First-principles data

(101)-oriented RbSrCl₂Br surface (space group P4/mbm), 9.4 Å film by DFT (LDA) → electron affinity 3.01 eV
(110)-oriented Co₄PdNi surface (space group Amm2), 5.4 Å film by AM05 → density of states within about 0.2 eV of the Fermi level 1.225 states/eV per atom, spin polarisation near the Fermi level -65.78 %, largest spin moment on one atom 1.876 μB
ZrTi₂WN₂ (space group Amm2) by DFT-PBEsol → volume 12.8 Å³/atom
BaNiO₂ (space group P3₁21) by PBEsol+DMFT → theoretical band gap 3.18 eV
ZrTi2PdSi4 (space group Pm) by SevenNet-0 (machine-learned potential) → energy of formation -0.69 eV/atom
BaNiSi (space group Cmce), (001) surface, 11.3 Å film by r2SCAN+rVV10 → density of states within about 0.2 eV of the Fermi level 0.803 states/eV per atom
Co7ReFe8 (space group Fd-3m), far pair by WC → density of states within about 0.4 eV of the Fermi level 1.055 states/eV per atom, spin polarisation near the Fermi level -40.57 %, net spin moment of the cell 66.34 μB, largest spin moment on one atom 2.814 μB
Cu3GaAl2Se6 (space group C2) by HISS → theoretical widest gap near the Fermi level 2.547 eV, theoretical gap between filled and empty levels 2.547 eV
La₂PtSe (space group R3̄m) by PET-OMAD-S (machine-learned potential) → lowest optical phonon at the zone centre (negative if imaginary) 62.11 cm⁻¹
ZnTe (space group F-43m), C substituting for Zn, 1 in 16 by DFT (LDA) (remark: doubtful: it includes the strain energy of another functional's geometry) → substitution energy 5.46 eV
ruthenium by DFT-r2SCAN → lattice constant a 2.707 Å, lattice constant c 4.272 Å; vs experiment: a = 2.71 Å (hcp)
(0001)-oriented Co₂Pt₃Ni surface (space group P3̄m1), 6.4 Å film by r2SCAN+rVV10 (remark: doubtful) → density of states within about 0.2 eV of the Fermi level 0.869 states/eV per atom, spin polarisation near the Fermi level -66.73 %
Cu₂ZnAl₂ (space group P2/c), substitutional Ga on the Zn site, 1 in 6 by PET-OMat-S (machine-learned potential) → substitution energy -0.02 eV
SrO3 (space group Aea2), (100) surface, 11.7 Å film by DFT-PBEsol → theoretical band gap 2.22 eV
HfNbAg, (100) film, about 8 Å thick, with Li for the outermost Ag by DFT-PBEsol → density of states within about 0.2 eV of the Fermi level 0.866 states/eV per atom
NiAs-type ScTe (space group P63/mmc) by SOGGA11 → density of states within about 0.4 eV of the Fermi level 0.799 states/eV per atom